Q: What does PET-OMat-S (machine-learned potential) give for the lanthanum palladium nickel antimonide La₂PdNiSb₂ in P6̄m2, hexagonal (remark: without LO-TO splitting)?
A: The top optical phonon is 199 cm⁻¹.

Q: What does HSE06 give for the niobium vanadium boride Nb₂V₂B₃ in C2/m, monoclinic (remark: without LO-TO splitting)?
A: The top optical phonon is 711 cm⁻¹.

Q: What does MACE-MPA-0 (machine-learned potential) give for Sr₂BiSbO₆ in R3̄, rhombohedral (remark: without LO-TO splitting)?
A: The top optical phonon is 671 cm⁻¹.

Task: estimate the MACE-MPA-0 (machine-learned potential) result for the tantalum iridium oxide TaIrO₄ in Pmn2₁, orthorhombic (remark: without LO-TO splitting).
Answer: top optical phonon 719 cm⁻¹

Q: What does PBEsol give for InB₂NSb₂ in P3m1, trigonal (remark: without LO-TO splitting)?
A: The top optical phonon is 879 cm⁻¹.

Q: What does PBEsol give for BaAu2Si in P63/mmc (remark: without LO-TO splitting)?
A: The top optical phonon is 232 cm⁻¹.

Task: estimate the r2SCAN result for intermetallic MnNi₂Al₃ in P4/mmm, tetragonal (remark: not the ground state; doubtful; without LO-TO splitting).
Answer: top optical phonon 354 cm⁻¹

Q: What does PET-OMAD-S (machine-learned potential) give for ordered Si₀.₅Ge₀.₂₅Sn₀.₂₅ in Pmm2, orthorhombic (ε_biax = +4.5% in the (001) plane, all other strains zero) (remark: without LO-TO splitting)?
A: The top optical phonon is 389 cm⁻¹.